{"formula": "Ga2In2PAs3", "sg": "P-4m2", "case": "substitutional Cd on the Ga site (CdGa), substitution level 1/8", "xc": "DFT-r2SCAN", "ΔE_sub [eV]": 1.11}